1. cubic CoSi (P2₁3), random distribution of interstitial carbon, 6.2 per 100 host sites, ferromagnetic initial configuration, static lattice, directionally averaged, two-current model: PBEsol + Kubo-Greenwood (remark: not checked against measurements; spin mixing could raise it; unreliable and perhaps mostly an artifact, as the method gives even the perfect crystal a sizable resistivity; the host has few or slow carriers, so it may be off severalfold; the interstitials may not be on their most stable site; another site could change it twofold or more; a cell changed shape, which a film might not allow; not fully relaxed) electrical resistivity in the T → 0 limit 368 micro-ohm cm, residual resistivity per unit defect concentration 59 μΩ cm per % of sites
2. rearranged form of hydroxylated tetragonal SrTiO3(001), SrO-ended, with OH that bridge two Sr and lattice OH, after adsorbing 0.8 HCl per nm², removal of one surface atom as H2O(g), 1.21 nm² cell: rev-vdW-DF2//r2SCAN+rVV10 (remark: not checked against measurements; a rebuilt layer, which a real surface needn't reach; an upper bound) E_removal (easiest site found, any ligands from the surface) 0.88 eV
3. HF/H₃O⁺ cleavage of the Si-O bond in Si(CH₂CH₂CF₃)(OH)₂-OSiH₃, a cluster model of a low-k film or silane monolayer, in aqueous solution, 3 extra explicit H2O, [preassociated etchant] = 1 M, associative alternative to the lowest-energy path found: ωB97M-V/SMD//B3LYP-D4 (remark: this method missed its lab check) largest free energy barrier at 25 °C measured from the reactants or any preceding minimum 71.3 kJ mol⁻¹
4. ferroelectric orthorhombic HfO₂, defect pair of a H interstitial defect and an Y atom occupying a Hf lattice site, global-minimum configuration found for each charge state: HSE (remark: the supercell may bias an open shell's anisotropy; not checked against measurements) CTL (+1/0) referenced to the valence band edge, cell volume changed hydrostatically by -1.5% 0.442 eV, CTL (+1/0) referenced to the valence band edge, cell volume changed hydrostatically by +1.5% 0.480 eV, (+1/0) charge transition level above the VBM at -2% biaxial strain in the (001) plane 0.435 eV, (+1/0) charge transition level above the VBM at +2% biaxial strain in the (001) plane 0.484 eV, Fermi level above EV at which the stable charge state changes between +1 and 0, at -1% strain under uniaxial stress along [100] 0.477 eV, Fermi level above EV at which the stable charge state changes between +1 and 0, at +1% strain under uniaxial stress along [100] 0.447 eV
5. F-terminated α-Al₂O₃(0001) (10.2 F/nm²), ligand transfer F* + SiCl3(CH3) → Cl* + SiFCl2(CH3), which hands Cl to a top Al atom (originally bonded to 2 O and 2 F), periodic surface cell, 1.37 nm² in area: transition-state theory on RPBE//r2SCAN+rVV10 (remark: r2SCAN+rVV10 missed its lab check on barriers; the barrier may be largely the molecule's release from another site; the starting site has a lower form) log10 of the gas-surface reaction rate per open site in s⁻¹ at 1 Torr and 150 °C, gas phase as the initial state -12.3, log10 of the gas-surface reaction rate per open site in s⁻¹ at 1 Torr and 250 °C, gas phase as the initial state -9.8, log10 of the gas-surface reaction rate per open site in s⁻¹ at 1 Torr and 350 °C, gas phase as the initial state -8.1
6. (2×1) Si(001) with H termination everywhere else, band of the umbrella of GeH3 bonded to Ge (one mode per cell) at the reacting site after the step GeH4(g) → GeH3* + H* (at the two atoms of one dimer (bare Ge and bare Ge)), computational cell 2.4 nm² in area: rev-vdW-DF2 (remark: not checked against measurements; the product may have lower forms) per-cell infrared absorption intensity for light polarized normal to the surface 100 km/mol
7. CH3CHI adsorbed on Rh(111) precovered with 3.0 CH2CHCH2 per nm², 1.01 nm² cell: rev-vdW-DF2 (remark: this method missed its lab check on clean surfaces; the layer rearranges into a higher form than its reference, and a lower one may exist; an adsorbed state may be short-lived) formation energy E_f with respect to gaseous CH₄, HI and H₂ 1.03 eV
8. Si₃H₈* → SiH₃SiHSiH₃* + H* on Br-precovered, Si-terminated TaSi₂(10-12) (7.9 Br/nm²), slab area 1.53 × 10⁻¹⁴ cm² per cell: harmonic transition-state theory on rev-vdW-DF2 (remark: this method missed its lab check on clean surfaces' barriers; the surface itself rearranges; an adsorbed state may be short-lived; the layer has a lower arrangement that the search missed; the layer rearranges into a higher form than its reference, and a lower one may exist; may include a further rebuilding of the surface; only an estimate, as no saddle converged) 300 °C reverse rate constant per site at unit coverages, log10(k/s⁻¹) 2.8
9. wurtzite GaN (P63mc), Ir on Ga's site, charge 0, spin 1, about Cs symmetry, nucleus: Ga with 4 N at 1.91 to 1.95 Å, 3.25 Å from the atom with the most spin, mean of 2 alike: PBEsol on HSE06 geometries CQ(⁶⁹Ga) -4.62 MHz, spin-up minus spin-down electron count in the atom's Voronoi cell 0.019 electrons
10. (-111)-oriented monoclinic ZrO₂ after surface hydroxylation (4.5 × 10¹⁴ OH/cm² in bridging sites), Si atom (bonded to 4 Cl, and to 2 O of the surface) of intact adsorbed SiCl4, areal coverage of 0.75 per square nanometer: r2SCAN ΔSCF on r2SCAN+rVV10 geometries (remark: not checked against measurements; partly dissociated, with a bond stretched by over 18%; a bond of the surface opens) Si 2p3/2 chemical shift referenced to the silicon atom bonded to 4 Cl in the free SiCl₄ molecule -2.44 eV, initial-state contribution to the Si 2p3/2 core-level shift relative to Si bonded to 4 Cl in gas-phase SiCl₄ -1.02 eV, screening contribution to the Si 2p3/2 binding energy shift with respect to Si bound to 4 Cl atoms in gaseous SiCl₄ -1.42 eV
11. Zn/Ge co-substituted wurtzite GaN with cation-site fractions of 12.5% Zn and 12.5% Ge, zero stress, single Ga₃₆Zn₆Ge₆N₄₈ SQS, monodomain state: r2SCAN+rVV10 (remark: not checked against measurements) e33 piezoelectric coefficient 0.73 C/m², e31 piezoelectric coefficient -0.43 C/m², e15 piezoelectric coefficient -0.30 C/m², clamped-film piezoelectric coefficient e31,f -0.61 C/m²
12. 3C-SiC, W atom occupying a Si lattice site, 3C polytype, charge +1, spin 1/2, about D2d symmetry, nucleus: Si with 4 C at 1.88 to 1.89 Å, 4.36 Å from the atom with the most spin, mean of 4 alike: r2SCAN on HSE06 geometries (remark: the isotropic part lacks core polarization) ²⁹Si isotropic hyperfine coupling constant -1.73 MHz, ²⁹Si anisotropic hyperfine parameter b (with A∥ = a + 2b) -0.20 MHz